At the GGA-PBE level, the (110) surface of LaAuAl3 in I4mm shows an E_vac − EF of 3.82 eV.

At the r²SCAN level, the (001) surface of ScZr2Si4Te2 in I4/mmm shows an E_vac − EF of 4.80 eV.

When Pt2Si (I4/mmm) is measured, the work function is 5.6 eV (approximate mid-value of reported values). At the GGA-PBE level, Pt₂Si(110) surface in Fm-3m, cubic shows an E_vac − EF of 5.18 eV.

According to GGA-PBE, BaLa₄Y₅(0001) surface in P-6m2, hexagonal has an E_vac − EF of 2.24 eV.

According to r2SCAN+rVV10, SrPt(010) surface in Cmcm, orthorhombic has an E_vac − EF of 2.68 eV.

At the r²SCAN level, 3R-CaSi₂(10-14) surface shows an E_vac − EF of 3.26 eV.

At the GGA-PBE level, the (101) surface of Ni2B in I4/mcm (no spin) shows an E_vac − EF of 4.87 eV.

According to r²SCAN, YAuTl(100) surface in F-43m, cubic has an E_vac − EF of 3.70 eV.